Computed values

When the (11-20) surface of Sr2Rh12Sn7 [P-6] is calculated with r2SCAN, the surface energy per unit area is 1.42 J m⁻².